DFT results

bare monoclinic HfO₂(001) substrate, ordered monolayer of the carboxylic acid C7H6O2 (R-COOH → RCOO* + H*, R = phenyl, H* on a surface anion), molecular coverage 2.53 nm⁻², 2 per periodic cell / rev-vdW-DF2 (remark: this kind of calculation missed its lab check; includes a rearrangement of the surface) / z_max(molecules) − z_max(uncoated surface), excluding H atoms 5.0 Å
pristine Mo(110), ordered monolayer of the phosphonic acid C12H27O3P (R-PO(OH)2 → RPO3* + H2, R = dodecyl), molecular coverage 4.09 nm⁻², 2 per periodic cell / rev-vdW-DF2 (remark: this kind of calculation missed its lab check) / z_max(molecules) − z_max(uncoated surface), excluding H atoms 14.1 Å
pristine Ru(0001), ordered monolayer of the phosphonic acid C12H24F3O3P (R-PO(OH)2 → RPO3H* + ½ H2, R = 12,12,12-trifluorododecyl), molecular coverage 3.97 nm⁻², 1 per periodic cell / rev-vdW-DF2 (remark: this kind of calculation missed its lab check) / z_max(molecules) − z_max(uncoated surface), excluding H atoms 15.2 Å
clean TiN(100) surface, ordered monolayer of the carboxylic acid C11H5F17O2 (R-COOH → RCOO* + ½ H2, R = 1H,1H,2H,2H-perfluorodecyl), molecular coverage 2.8 nm⁻², 1 per periodic cell / rev-vdW-DF2 (remark: this kind of calculation missed its lab check) / z_max(molecules) − z_max(uncoated surface), excluding H atoms 13.1 Å
pristine W(110), ordered monolayer of the carboxylic acid C11H5F17O2 (R-COOH → RCOO* + ½ H2, R = 1H,1H,2H,2H-perfluorodecyl), molecular coverage 2.36 nm⁻², 1 per periodic cell / rev-vdW-DF2 (remark: this kind of calculation missed its lab check) / z_max(molecules) − z_max(uncoated surface), excluding H atoms 11.5 Å
pristine Cu(111), ordered monolayer of the thiol C10H5F17S (R-SH → RS* + ½ H2, R = 1H,1H,2H,2H-perfluorodecyl), molecular coverage 3.64 nm⁻², 2 per periodic cell / rev-vdW-DF2 (remark: this kind of calculation missed its lab check; without the metal adatoms that real thiolates bind) / z_max(molecules) − z_max(uncoated surface), excluding H atoms 14.3 Å
bare α-Al2O3(0001), ordered monolayer of the phosphonic acid C12H24F3O3P (R-PO(OH)2 → RPO3H* + H*, R = 12,12,12-trifluorododecyl, H* on a surface anion), 3.83 molecules per nm², 3 per cell / rev-vdW-DF2 (remark: this kind of calculation missed its lab check; includes a rearrangement of the surface) / z_max(molecules) − z_max(uncoated surface), excluding H atoms 15.3 Å
bare monoclinic WO3(001), ordered monolayer of the alcohol C10H5F17O (R-OH → RO* + H*, R = 1H,1H,2H,2H-perfluorodecyl, H* on a surface anion), 3.69 molecules per nm², 2 per cell / rev-vdW-DF2 (remark: this kind of calculation missed its lab check; protons moved, so the layer isn't quite the equation's product) / z_max(molecules) − z_max(uncoated surface), excluding H atoms 12.8 Å